AlZnPSe (R3m) was studied in BEEF-vdW, where its formation energy per atom equals -0.67 eV atom⁻¹.